Calculated properties

HSE06 predicts that O on As's site with added H near the interface of Al2O3 on As-terminated In0.5Ga0.5As(001) (4.4 Å into the In0.5Ga0.5As from interface 1, the upper As-terminated (001) face of In0.5Ga0.5As against Al2O3) (remark: one site in one model; this method missed its lab check) has a one third of the trace of the 69Ga hyperfine tensor A, atom with the most spin, charge state +1 of 1750.0 MHz.

HSE06 gives V_O near the a-SiO$_2$/a-InGaZnO$_4$ interface (2.2 Å into the amorphous InGaZnO4 from interface 1, at a site bonded to 1 Ga + 1 In + 1 Zn) (remark: one site in one model; this method missed its lab check) a one third of the trace of the 69Ga hyperfine tensor A, atom with the most spin, charge state +1 of 1829.2 MHz.